Computed values

## orthorhombic Cr2SiO4 (chromous orthosilicate) in Fddd, uniaxially strained by +3% along [001], zero transverse strain
DFT-PBE results
maximum spin magnetic moment on a single atom: 2.791 Bohr magnetons
E_strain: 10.09 meV per atom
uniaxial stress (+ tensile, − compressive): 9.450 GPa

## orthorhombic Sn2SeTe3 in Imm2
rev-vdW-DF2 results
mean atomic volume: 32.0 Å3/atom

## Mo2Te3S, free-standing 2D crystal, in-plane ε_xx = ε_yy = +1.2%
r2SCAN+SOC results
E_strain: 3.621 meV per atom
average in-plane stress σ_2D (+ tensile, − compressive): 1.370 N/m

## monoclinic MnLi4F8 in P2
PBE+U results
lattice parameter a: 5.131 Å
lattice constant b: 6.036 Å
c lattice constant: 5.194 Å
lattice angle β of the conventional cell: 110.7 deg